| formula | system | theory | remark | mean reaction energy (from zero up to this coverage) [eV] |
|---|---|---|---|---|
| Ge(100)-(2×1), with one OH and one H on each dimer, and every OH on the same side of the row, after replacing 2.3 OH per nm² by Cl | reaction OH(surface) + 1/2 Cl2(g) → Cl(surface) + 1/2 O2(g) + 1/2 H2(g), 1.28 nm² cell | rev-vdW-DF2//r2SCAN+rVV10 | r2SCAN+rVV10 missed its lab check on metals | 0.96 |